Computed values

We ran harmonic transition-state theory on r2SCAN+rVV10//rev-vdW-DF2 on the reaction Ni(tmeda)Cl2* → Ni(tmeda)Cl* + Cl* on Ni/Si-terminated NiSi(111) precovered with 3.9 I per nm² (1.54 nm² cell, tmeda: tetramethylethylenediamine) (remark: the same calculation in rev-vdW-DF2 missed its lab check on clean surfaces' barriers; may be too fast, as any rise to the separated fragments isn't counted; may be bound too weakly, as this method favours another spin) and found that its log10 kf(200 °C) in s⁻¹ is 9.5, its log10 kf(300 °C) in s⁻¹ is 10.0 and its log10 kf(400 °C) in s⁻¹ is 10.4.
When As on the Ge site adjacent to As on the Ge site (AsGe–AsGe) in rutile GeO2 in P42/mnm, #136 (in its lowest form at each charge) is calculated with HSE06 (remark: the pair may not be bound; its two charges lie on unlike sites or axes; not checked against measurements), the transition level ε(2+/0) measured from the VBM is 3.18 eV, the pressure coefficient of the (+2/0) transition level relative to the valence band maximum is 30 meV/GPa and the pressure derivative of the (+2/0) level depth below the conduction-band minimum is 22 meV/GPa.
We ran LAK on r2SCAN geometries on an In atom (bonded to 5 O at 2.08 to 2.40 Å) in amorphous In-Ga oxide (In:Ga = 2:1) (defect-free, quenched sample 6) (remark: such values missed their lab check, which had only other elements; a learned potential made the glass) and found that its ¹¹⁵In NMR quadrupolar coupling parameter C_Q is -101 MHz.
We ran HSE06 on r2SCAN geometries on an O atom (bonded to 3 Zn; to 4 Zn without the defect; 3.74 Å from the defect) at an O vacancy holding one H (charge +1; as H on metal; the missing O was bonded to 2 Ga and 2 Zn; nearest metals Ga at 1.8 Å, Ga at 2.1 Å, Zn at 2.4 Å, Zn at 2.4 Å and Zn at 3.5 Å) in non-crystalline Ga-Zn oxide of metal composition Ga:Zn = 1:1 (remark: such values missed their lab check; a learned potential made the glass; the sign means little, as η is near 1) and found that its ¹⁷O quadrupolar coupling constant C_Q is 4.57 MHz.
When substitutional Si solute on the Ag site at a coherent (111) twin boundary in Ag in Fm-3m, #225 is calculated with r2SCAN (VASP) (remark: not checked against measurements), the segregation energy at the site closest to the fault plane (negative = bound) is -0.026 eV.
We ran rev-vdW-DF2 on the band of the in-plane vibration of H bonded to three Mo (the lower in wavenumber of 2 such; 2 modes per cell) at the reacting site after the step H2 → H* + H* (H2 dissociates at a bond to H) on θ_O = 0.5 ML on Mo(110), threefold hollow sites, (2×1) (1.1 nm² cell) (remark: such values missed their lab check in r2SCAN+rVV10; the product may have lower forms) and found that its intensity-weighted average harmonic wavenumber is 669 1/cm.
We ran r2SCAN+rVV10 on a Se atom (in C3H9ClSbSeSi; bonded to Si and Sb; accepting an H bond from O) of the adsorbed product of the step O-SbCl2* + Se(SiMe3)2 → O-SbCl(Se(SiMe3))* + SiMe3Cl (earlier: SbCl3 binds at O-H and loses Cl as HCl) on silanol-terminated SiO2 (α-cristobalite, (101) face) with 4.9 single ≡Si–OH sites per nm² (coverage 0.61 per nm²) (remark: the product may have lower forms) and found that its bond length d(Se-Si) is 2.33 angstrom, its bond length d(Se-Sb) is 2.56 angstrom, its H···A distance as acceptor A in O–H···A is 2.72 angstrom and its height above the topmost non-hydrogen atom of the adsorbate-free surface is 2.1 angstrom.
We ran r²SCAN on O vacancy with 2 added H atoms near the amorphous Hf0.5Zr0.5O2/amorphous SiO2 interface (1.2 Å into the amorphous Hf0.5Zr0.5O2 from interface 1) (remark: one site in one model; a nearby site is lower; a lower state of another sort isn't counted; a lower structure may be missing; not checked against measurements) and found that its Eb relative to 2 free H atoms (positive if bound), at fixed charge q = +2 is 5.16 eV and its E_bind(2 H) referenced to free atoms, positive for binding, at EF = midgap of a-Hf0.5Zr0.5O2 is 5.16 eV.
When Si–N bond cleavage in SiF3-NHCH3 (a cluster model of SiCN) by HF in aqueous solution (3 further explicit waters, etchant at 1 mol/L, associative path) is calculated with PBE0-D3(BJ)/SMD//B3LYP-D4 (remark: this method missed its lab check; the change with temperature is unreliable; ωB97M-V's Si-N barriers are far below those from measured etch rates), the log10 of the reaction rate per bond in 1/s from the Eyring equation at 80 °C with 1 M etchant is 1.7.
We ran r²SCAN on N vacancy close to the GaN(0001)/HfO2 interface (6.2 Å into the GaN from interface 2, the N face, (000-1), of GaN against HfO2, total charge +2, reaction: H in the N vacancy → the vacancy + H on a nearby anion) (remark: one path at one site in one model; an end point may not be fully relaxed; the products have a lower arrangement; not checked against measurements) and found that its energy of reaction (final minus initial state) is 1.40 eV.
When an In vacancy near the interface of pseudomorphic In0.5Ga0.5As on InP(001) (8.1 Å into the In0.5Ga0.5As from interface 1, at a site bonded to 4 As, Fermi level at the VBM of In0.5Ga0.5As, against tetragonal In) is calculated with r²SCAN (remark: one site in one model; the defect moves or rebonds away from this site; not converged with the cell's size; not checked against measurements), the formation energy of the +1 charge state is 3.08 eV.
When monoclinic (P21/c) HfO2 with Ca on 6.25% of the cation sites and Ta on 12.5% of the cation sites (stress-free, one quasi-random Hf26Ta4Ca2O64 cell) is calculated with r2SCAN+rVV10 (remark: not checked against measurements), the tr(ε∞)/3 is 4.64.